With r2SCAN, we obtain for Co2FeSc2 (space group Immm) a 3d-projected electron count per Sc site in the occupied bands of 1.9, an EF-referenced center of mass of the occupied Sc 3d partial DOS of -1.97 eV, a 3d-projected electron count per Fe site in the occupied bands of 6.7, an EF-referenced center of mass of the occupied Fe 3d partial DOS of -2.66 eV, a 3d-projected electron count per Co site in the occupied bands of 7.9 and an EF-referenced center of mass of the occupied Co 3d partial DOS of -2.17 eV. Calculations on Ca2Ag3ZnGa4 (space group P-4m2) with r2SCAN yield a bandwidth of hyperbolic dispersion of 0.00 eV and a mean imaginary part of the interband dielectric function from 800 to 2500 nm of 30. Calculations on La3MnPd12 (space group P4/mmm) with r2SCAN yield a d ln μ/d ln V of the magnetic moment μ of 0.20 and a bulk modulus of 125 GPa. With r2SCAN+rVV10 shifted to the HSE06 gap, we obtain for C8H11Cl3CuN4O3 (space group P-1) a RI at 589 nm (vibration direction 40° from a) of 1.67, a n(589 nm) at 45° from the b axis of 1.82 and a principal refractive index at 589 nm (axis inclined 36° to c) of 1.87. With r2SCAN, we obtain for ZrCu4Ge2 (space group P42/mnm) a principal EFG component Vzz at the Zr site of 2.07 ×10²¹ V/m², an electric field gradient asymmetry η at the zirconium nucleus of 0.27, a magnitude of e²qQ/h at the Zr site of 8.81 MHz, a highest zero-field quadrupole resonance frequency of the Zr nuclei of 2.60 MHz, a principal EFG component Vzz at the Cu site of -0.92 ×10²¹ V/m² and an electric field gradient asymmetry η at the copper nucleus of 0.92. Calculations on Hf2MnTl3Se6 (space group C2/m) with r2SCAN+rVV10 yield an average volume per atom of 25.7 Å3/atom. With r2SCAN, we obtain for SnGa5 (space group Immm) a lightness (L*) of 96, a CIE a* of -1, a b* value of 0.00 and a chroma C* of 1. Calculations on Al2Th2C3 (space group Pnnm) with r2SCAN yield a threshold photon energy ħω_ib for interband absorption of 0.42 eV, a fraction of incident sunlight absorbed by an opaque specimen of 54 %, a visible light transmittance of a 10 nm film of 23 %, a bandwidth of hyperbolic dispersion of 0.00 eV and a mean imaginary part of the interband dielectric function from 800 to 2500 nm of 9.3.